Calculated properties

Calculations on Na on Mg's site next to a vacancy of Mg in MgO (Fm-3m) (charge 0, spin 3/2, about Cs symmetry, nucleus: O with 5 Mg at 2.13 to 2.22 Å, 2.9 Å from the atom with the most spin) with r2SCAN on HSE06 geometries (remark: in a test radical the isotropic part was over 25% off the all-electron value) yield a Fermi contact hyperfine coupling a_iso of ¹⁷O of -24.8 MHz and an axial component of the ¹⁷O hyperfine tensor, (A∥ − A_iso)/2 of -29.3 MHz. Calculations on a zirconium-on-silicon substitution adjacent to a copper interstitial defect in α-quartz SiO2 (charge +2, spin 1/2, about C1 symmetry, nucleus: O with 2 Si at 1.68 Å and 1 Cu at 1.92 Å, 1.92 Å from the atom with the most spin) with PBEsol on HSE06 geometries yield a Fermi contact hyperfine coupling a_iso of ¹⁷O of -26.0 MHz, an axial component of the ¹⁷O hyperfine tensor, (A∥ − A_iso)/2 of -11.2 MHz, a quadrupolar coupling constant χ of oxygen-17 of 5.36 MHz and a N↑ − N↓ in the atom's Voronoi cell of 0.063 electrons. With DFT-HSE06, we obtain for C on O's site next to La on Hf's site in monoclinic HfO2 (P21/c) (charge -2, spin 1/2, on the O site with 4 Hf at a mean 2.20 Å, about C1 symmetry, nucleus: O with 3 Hf at 2.03 to 2.10 Å, 2.84 Å from the atom with the most spin) a Fermi contact hyperfine coupling a_iso of ¹⁷O of -6.06 MHz, an axial component of the ¹⁷O hyperfine tensor, (A∥ − A_iso)/2 of -2.08 MHz, a quadrupolar coupling constant χ of oxygen-17 of -0.75 MHz, an electric field gradient asymmetry parameter of 0.70, a N↑ − N↓ in the atom's Voronoi cell of 0.015 electrons and a site-projected net spin of s character (PAW sphere) of 0.001 electrons. Calculations on a hafnium-on-aluminum substitution adjacent to an yttrium-on-aluminum substitution in alpha-Al2O3 (charge 0, spin 1/2, about C3 symmetry, nucleus: O with 3 Al at 1.84 to 1.98 Å and 1 Hf at 2.04 Å, 2.04 Å from the atom with the most spin, mean of 3 alike) with DFT-HSE06 yield a Fermi contact hyperfine coupling a_iso of ¹⁷O of 0.83 MHz, an axial component of the ¹⁷O hyperfine tensor, (A∥ − A_iso)/2 of -2.54 MHz, a N↑ − N↓ in the atom's Voronoi cell of 0.031 electrons and an atomic p spin population ρ_p (PAW sphere) of 0.005 electrons. Calculations on a vanadium-on-hafnium substitution in hafnon (HfSiO4) (charge 0, spin 1/2, about D2d symmetry, nucleus: O with 1 Si at 1.63 Å, 1 V at 2.05 Å and 1 Hf at 2.27 Å, 2.05 Å from the atom with the most spin, mean of 4 alike) with DD-PBE0 on HSE06 geometries yield a Fermi contact hyperfine coupling a_iso of ¹⁷O of 8.35 MHz, an axial component of the ¹⁷O hyperfine tensor, (A∥ − A_iso)/2 of -3.47 MHz and a N↑ − N↓ in the atom's Voronoi cell of 0.010 electrons. Calculations on Ni on Zr's site in monoclinic ZrO2 (P21/c) (charge -2, spin 1, about C1 symmetry, nucleus: O with 3 Zr at 2.11 to 2.21 Å and 1 Ni at 2.21 Å, 2.21 Å from the atom with the most spin) with DFT-HSE06 yield a Fermi contact hyperfine coupling a_iso of ¹⁷O of -15.1 MHz, an axial component of the ¹⁷O hyperfine tensor, (A∥ − A_iso)/2 of -2.95 MHz, a quadrupolar coupling constant χ of oxygen-17 of -1.22 MHz, an electric field gradient asymmetry parameter of 0.34, a N↑ − N↓ in the atom's Voronoi cell of 0.027 electrons and a site-projected net spin of s character (PAW sphere) of 0.003 electrons. With r2SCAN on HSE06 geometries, we obtain for a fluorine-on-oxygen substitution adjacent to an oxygen vacancy in rutile GeO2 (charge 0, spin 1/2, about C2v symmetry, nucleus: O with 3 Ge at 1.88 to 1.89 Å, 4.37 Å from the atom with the most spin, mean of 4 alike) (remark: in a test radical the isotropic part was over 25% off the all-electron value) a Fermi contact hyperfine coupling a_iso of ¹⁷O of -8.79 MHz and an axial component of the ¹⁷O hyperfine tensor, (A∥ − A_iso)/2 of -0.87 MHz. With DFT-HSE06, we obtain for an aluminum-on-hafnium substitution adjacent to a lanthanum-on-hafnium substitution in ordered Hf0.5Zr0.5O2 (Pc, monoclinic) (polar orthorhombic phase, Hf and Zr in alternate (001) planes, charge -1, spin 1/2, about C1 symmetry, nucleus: O with 1 Al at 1.88 Å, 1 Zr at 2.28 Å and 1 La at 2.60 Å, with the most spin) (remark: this charge is never the stable one) a Fermi contact hyperfine coupling a_iso of ¹⁷O of -58.8 MHz, an axial component of the ¹⁷O hyperfine tensor, (A∥ − A_iso)/2 of -96.9 MHz, a quadrupolar coupling constant χ of oxygen-17 of -9.93 MHz, an electric field gradient asymmetry parameter of 0.58, a N↑ − N↓ in the atom's Voronoi cell of 0.622 electrons and a site-projected net spin of s character (PAW sphere) of 0.012 electrons.